r²SCAN+rVV10 predicts that the coincidence interface of Mo(110) with N-terminated TiN(111) (14:13 coincidence cell, rotation angle 0.8°, TiN strained by 0.2% and -2.7%) (remark: not checked against measurements; an idealized interface) has a cleavage energy within the Mo, with the interfacial Mo layer remaining attached of 6.50 J m-2.